Calculated properties

formula; symmetry; theory; result
RbYO₂; R-3m, rhombohedral; HSE06 hybrid DFT; total magnetic moment per atom 0.0 μB/atom
LaBi2O4I; P4/mmm; r2SCAN meta-GGA; static dielectric constant used in the polaron calculation 34.1